NbN [Fm-3m], in tension along [111], other stresses relaxed | DFT-r2SCAN (remark: in r2SCAN the structure is unstable, or nearly so, even before it's strained) | separation of the niobium–nitrogen neighbours most extended by the load at 0% applied tensile strain: 2.206 Å | separation of the niobium–nitrogen neighbours most extended by the load at 1% applied tensile strain: 2.207 Å | separation of the niobium–nitrogen neighbours most extended by the load at 2.5% applied tensile strain: 2.210 Å | separation of the niobium–nitrogen neighbours most extended by the load at 5% applied tensile strain: 2.216 Å | separation of the niobium–nitrogen neighbours most extended by the load at 7.5% applied tensile strain: 2.222 Å | separation of the niobium–nitrogen neighbours most extended by the load at 10% applied tensile strain: 2.230 Å